Crystal, System, Theory, Remark, log10(kd/s⁻¹) for desorption at 200 °C, log10(kd/s⁻¹) for desorption at 300 °C, log10(kd/s⁻¹) for desorption at 400 °C
SiF2I2(ads) on Mo3Si(110) with Si termination, -, detailed balance with unit sticking on RPBE//rev-vdW-DF2, "the same calculation in rev-vdW-DF2 missed its lab check on binding energies; some starts fell apart, so it may be short-lived", 12.2, 13.0, 13.5
RhCl(PF3)2 adsorbate on Rh(111), -, detailed balance with unit sticking on optB88-vdW//rev-vdW-DF2, the same calculation in rev-vdW-DF2 missed its lab check on binding energies, -17.1, -11.0, -6.7
Hacac adsorbed on Al/Co-terminated CoAl(110), Hacac: acetylacetone (enol), detailed balance with unit sticking on r²SCAN+rVV10//rev-vdW-DF2, the same calculation in rev-vdW-DF2 missed its lab check on binding energies; the slab's lower magnetic state isn't used, 0.1, 3.5, 5.9
CHCCHCHCCH adsorbate on Mo(111), -, detailed balance with unit sticking on optB88-vdW//rev-vdW-DF2, the same calculation in rev-vdW-DF2 missed its lab check on binding energies, -52.4, -39.6, -30.7
SiBr4 on Si-terminated tetragonal MoSi2(112), -, detailed balance with unit sticking on optB88-vdW//rev-vdW-DF2, the same calculation in rev-vdW-DF2 missed its lab check on binding energies, 10.3, 11.3, 12.0
cyclo-CH(CH2CH3)CH2CH2CH2CH2/CoSi2(110) (Co/Si termination), -, detailed balance with unit sticking on r²SCAN+rVV10//rev-vdW-DF2, the same calculation in rev-vdW-DF2 missed its lab check on binding energies, 9.2, 10.5, 11.5
WO2F2 on Si-terminated tetragonal WSi2(112), -, detailed balance with unit sticking on RPBE//rev-vdW-DF2, the same calculation in rev-vdW-DF2 missed its lab check on binding energies, -0.3, 2.8, 5.1
SiI3N(CH3)2 on Si-terminated TiSi(210) (b < c < a setting), -, detailed balance with unit sticking on rev-vdW-DF2, this method missed its lab check on binding energies, 4.5, 6.9, 8.5
AlBr2I adsorbed on Al/Sc-terminated Al3Sc(111), -, detailed balance with unit sticking on r²SCAN+rVV10//rev-vdW-DF2, "the same calculation in rev-vdW-DF2 missed its lab check on binding energies; some starts fell apart, so it may be short-lived", -6.9, -2.8, 0.1
adsorbed N2 on Al/Rh-terminated RhAl(110), -, detailed balance with unit sticking on optB88-vdW//rev-vdW-DF2, the same calculation in rev-vdW-DF2 missed its lab check on binding energies, 10.2, 11.1, 11.6
cyclo-C(CHCH3)CHCHCHCH_ads at the Ir(211) surface, -, detailed balance with unit sticking on RPBE//rev-vdW-DF2, the same calculation in rev-vdW-DF2 missed its lab check on binding energies, -2.8, 1.1, 3.7
CF2O adsorbate on W(110), -, detailed balance with unit sticking on RPBE//rev-vdW-DF2, "the same calculation in rev-vdW-DF2 missed its lab check on binding energies; some starts fell apart, so it may be short-lived", 12.7, 13.4, 13.8
SiH3Cl adsorbed on Si/Ti-terminated C54-TiSi2(131) (axes a < b < c), -, detailed balance with unit sticking on RPBE//rev-vdW-DF2, "the same calculation in rev-vdW-DF2 missed its lab check on binding energies; some starts fell apart, so it may be short-lived", 9.3, 10.5, 11.3
CH3CH2CH3 adsorbed on Si-terminated MnP-type RhSi(011) (axes b < a < c), -, detailed balance with unit sticking on r²SCAN+rVV10//rev-vdW-DF2, the same calculation in rev-vdW-DF2 missed its lab check on binding energies, 11.1, 11.7, 12.1
BH3 adsorbed on Ru(10-15), -, detailed balance with unit sticking on optB88-vdW//rev-vdW-DF2, the same calculation in rev-vdW-DF2 missed its lab check on binding energies, -12.1, -7.1, -3.6
CO(ads) on Mo5Si3(110) with Si termination, -, detailed balance with unit sticking on RPBE//rev-vdW-DF2, the same calculation in rev-vdW-DF2 missed its lab check on binding energies, 3.4, 5.5, 7.0